First-principles data

tetragonal Cd₂SSe in P4/mmm, no. 123 by r2SCAN meta-GGA → a-axis length 3.947 Å, lattice constant c 5.575 Å, volumetric mass density 6.420 g/cc, average distance from each atom to its closest neighbor 2.788 Å, mean interatomic distance between cadmium and its 6 nearest neighbouring atoms 2.790 Å
(001)-oriented orthorhombic Nb₃N₅ surface in Cmcm, no. 63, film 10.3 angstroms in thickness by SevenNet-0 (machine-learned potential) → surface energy per unit area 1.02 J/m^2